DFT results

RbKSb2S4 (#5) / r2SCAN (remark: without LO-TO splitting) / highest-frequency Γ mode without LO–TO splitting: 338 cm^-1
clausthalite (lead selenide), sheared by +2.25% between the [110] and [001] axes / rVV10 (remark: without LO-TO splitting) / highest-frequency Γ mode without LO–TO splitting: 47 cm^-1 [experiment: unstrained PbSe (rock-salt, Fm-3m): zone-centre TO phonon 5.5 meV]